Calculated properties

| crystal | space group | system | theory | remark | binding energy of the complex ((Mg_Hf-W_Hf)²⁺ from Mg_Hf⁰ + W_Hf²⁺, isolated defects minus complex) [eV] |
|---|---|---|---|---|---|
| monoclinic HfO2 | P21/c, #14 | Mg-W pair (MgHf–WHf) | HSE06 | the host may rearrange around Mg_Hf–W_Hf(+2) | 0.32 |